Computed values

## W in No. 229, freestanding 1.27-nm-diameter nanowire oriented along the [100] direction, 25 atoms per unit cell
PBEsol on rescaled r2SCAN geometries results
DOS at E$_F$: 0.639 states/(eV atom)

## aqueous conversion of [WO(C3H4O3)(OH)2(H2O)] (distorted octahedral, singlet, ligand bound by 1 alcohol O and 1 carboxyl O) to [WO2(C3H5O3)(OH)(H2O)] (octahedral, singlet, ligand bound by 1 alcohol OH and 1 carboxyl O, protonated at coordinated alcohol O), balanced by liquid water; ligand, in any protonation state: L-lactate
r2SCAN-D4/SMD//B3LYP-D4 with no outer waters results
remark: not checked against measurements
standard-state Gibbs free energy change (25 °C): 18.6 kJ/mol

## C substituting for one Al atom in the top layer of Al/Ni-terminated NiAl(110), relaxed C position: off-site
RPBE on rescaled rev-vdW-DF2 geometries results
remark: the same calculation in rev-vdW-DF2 missed its lab check on pure metals; reference state: metastable, as a structure with a displaced host atom lies lower
segregation energy relative to the equivalent site 4.2 Å below the surface (negative if this site is favored): -0.75 eV

## bare amorphous HfO2, MoCl5 adsorbed, 1.19 nm² cell, gas at 10 Pa
transition-state theory on r2SCAN+rVV10 results
remark: one patch of a glass that a learned potential made
log10(θ) at adsorption-desorption equilibrium for the intact molecule, 250 °C, reactions ignored: 0.0

## silicon (100)-(2×1) with a single hydrogen on each dimer atom, etch step (*Ge)(*Si)(*SiH)SiF + HF(g) → (*Si)(*SiH)SiF2 + *GeH (HF breaking the Si-Ge back bond; Ge in place of one of the site's Si neighbours), 1.18 nm^2 surface supercell
RPBE//r2SCAN+rVV10 results
remark: r2SCAN+rVV10 missed its lab check on barriers
E(TS) − E(adsorbed state): 1.53 eV
transition-state energy relative to the separated reactants: 1.46 eV
backward reaction barrier: 1.65 eV

## bare Mo(110) slab, reaction [C4H7O]* + Ru(EtCp)2 → EtCp* + [C4H7O]Ru(EtCp)* (Ru(EtCp)2 = bis(ethylcyclopentadienyl)ruthenium) at a full inhibitor layer of butanal (bound by butanal → C4H7O* + ½ H2; 5.9 per nm²), less one molecule per cell,, simulation cell cross-section 1.54 nm²
rev-vdW-DF2//r2SCAN+rVV10 results
remark: not checked against measurements; from a constrained structure, not a true saddle
transition-state energy relative to the separated reactants: 5.81 eV
surface reaction barrier starting from the adsorbed state: 6.42 eV

## gas-phase dissociation SiMe3(dmp)⁺ (rearranged) → SiMe2(dmp) + CH3⁺, dmp: 3-dimethylaminopropyl
ωB97M-V//ωB97X-D3(BJ) results
remark: not checked against measurements
energy of dissociation at 0 K: 6.47 eV

## non-crystalline InGaZnO$_4$ formed by cooling at 3 kelvin per picosecond, O atom (bonded to 3 In and 1 Zn; 3.99 Å from the defect) at an O vacancy holding one H (charge -1; as H on metal; the missing O was bonded to 2 Ga and 1 Zn; nearest metals Zn at 1.4 Å, Ga at 1.4 Å, Ga at 2.0 Å, Zn at 3.4 Å and Zn at 3.7 Å)
LAK on r2SCAN geometries results
remark: such values missed their lab check; a learned potential made the glass; it may ionize in a larger cell; metals trap two of the electrons, and in HSE06 such forms are almost never as stable as charge +1
oxygen-17 quadrupolar coupling C_Q: 1.79 MHz

## otherwise clean Si(001)-2×1 with one Sn atom occupying the closest equivalent top site that is not bonded to the site, reaction Cl* + H* → HCl(g) (recombinative desorption) at neighbouring atoms of two dimers in one row (Si-Cl and Si-H), periodic surface cell, 2.36 nm²
HSE06-D3(BJ)//r2SCAN+rVV10 results
remark: r2SCAN+rVV10 missed its lab check on barriers; a state with two lone dangling bonds may have a lower, spin-polarized form; the saddle may be that of another motion
forward reaction barrier, E$_a$,fwd: 2.30 eV
E$_a$,rev (from adsorbed products): 0.10 eV
ΔE‡_overall, largest rise from any state to a subsequent one, desorption step included: 2.64 eV

## TaN(001)/a-Al$_2$O$_3$/TaN(001) stack with 4.8 extra O atoms per nm², O atom (bonded to 3 Al at 1.76 to 1.80 Å; bonded to the added Al; 2.0 Å into the amorphous Al2O3 from the electrode's outer plane) at Al on Ta's site (0.3 Å outside the electrode's outer plane) in a stack
PBEsol ΔSCF on r2SCAN geometries results
remark: atoms' shifts narrowly missed their lab check; one small model of the interface; the stack has a lower, rebuilt form
O 1s BE shift vs. the same atom without the defect: 0.62 eV
initial-state contribution to the O 1s core-level shift relative to the same atom without the defect: 0.21 eV
final-state contribution to the O 1s core-level shift relative to the same atom without the defect: 0.41 eV

## monoclinic Hf$_{0.5}$Zr$_{0.5}$O$_2$, space group P21/c, doped with gadolinium (12.5% of cation sites) and containing 3.12% compensating oxygen vacancies, ε$_{xx}$ = ε$_{yy}$ = -2% referred to the polar phase's (001) plane, this phase's own lowest-energy orientation, one SQS realization, Hf$_{14}$Zr$_{14}$Gd$_4$O$_{62}$
DFT-PBEsol results
remark: not checked against measurements
direction-averaged clamped-strain static permittivity: 18.4
static κ normal to the film at fixed strain, long axis out-of-plane, 2-fold axis in-plane: 16.3
ε$_∞$ (mean): 5.03
smallest principal component of the clamped static dielectric tensor: 16.1
intermediate principal clamped static permittivity ε^S: 19.0
maximum principal static dielectric constant, strain-clamped: 20.1

## single ruthenium adatom on a bare AlN(10-10) surface
transition-state theory on r2SCAN+rVV10 results
remark: this method missed its lab check on barriers; functionals disagree on its spin
surface-diffusion hop rate per path, second-lowest-barrier direction, 25 °C: 6.8e-07 s⁻¹
surface-diffusion hop rate per path, second-lowest-barrier direction, 100 °C: 0.0033 s⁻¹
surface-diffusion hop rate per path, second-lowest-barrier direction, 250 °C: 52 s⁻¹
surface-diffusion hop rate per path, second-lowest-barrier direction, 400 °C: 11000 s⁻¹

## the third transition state in the aqueous cleavage of the Si-N bond of Si(NH2)(OH)2-NHSiH3 (a cluster model of silicon nitride) by HF, 3 further explicit waters, etchant at 1 mol/L, associative path; at this point: 2 H transfers
ωB97M-V/SMD//B3LYP-D4 results
Si-N Wiberg bond order (bond to the leaving group): 0.45
partial charge on the central Si from IAO population analysis: 1.88 e
IAO-derived partial atomic charge on the N being displaced: -0.94 e

## α-AlF$_3$(01-12) at its fivefold-coordinated site, ligand transfer F* + SnCl4 → Cl* + SnFCl3, which hands Cl to a top Al atom (originally bonded to 5 F), 1.92 nm^2 surface supercell
ωB97M-V//r2SCAN+rVV10 results
remark: not checked against measurements
adsorption energy of the unreacted molecule (negative = exothermic): -1.37 eV

## CuAl2 in I4/mcm, free-standing 0.57 nm thick (110) film, 5 atomic layers, both faces Al-terminated and cut 1.35 Å above the next Al layer, with 4.9 H atoms/nm² adsorbed in an ordered layer on the top face, 300 K, current along [001]
RPBE on rescaled r2SCAN geometries results
remark: not checked against measurements
Sharvin conductance per unit width: 5.47 G₀/nm
ballistic conductance per unit cross-sectional area: 0.736 ×10¹⁵ S/m²
ballistic conductance per area normalized to the bulk value: 0.652
conductivity ratio σ/σ$_{bulk}$ assuming equal, constant relaxation times: 0.366
ballistic conductance ratio G/G$_{clean}$ (same crystallographic direction): 0.824

## Ru(0001), with a quarter layer of O in hcp hollows (2×2), C atom (bonded to 2 C and N) of intact adsorbed aniline, coverage 0.99 per nm²
RPBE ΔSCF on r2SCAN+rVV10 geometries results
remark: not checked against measurements
core-level C 1s binding-energy shift (relative to C bonded to N and 2 C in gaseous aniline, after adding the adsorbate-free surface's work function): -0.80 eV